Calculations on HfZrAsP (space group P-6m2) with LDA yield a cell volume per atom of 18.2 Å^3/atom.
Calculations on CaBePH (space group P3m1) with SevenNet-0 (machine-learned potential) yield a Voigt–Reuss–Hill shear modulus of 41.45 GPa, a Young's modulus (Voigt–Reuss–Hill average) of 103.8 GPa, an elastic modulus C11 of 148.2 GPa, an elastic modulus C12 of 54.37 GPa, an elastic modulus C13 of 34.31 GPa and an elastic modulus C33 of 103.3 GPa.
With LAK, we obtain for tetragonal BeMnS2 (space group I-42d) a magnetization M of 0.00 μB/atom.
With PET-OMat-S (machine-learned potential), we obtain for monoclinic NiPd2Si8Ti5 (space group Pm) (biaxially strained by -2% in the (001) plane) a cell volume per atom of 14.2 Å^3/atom.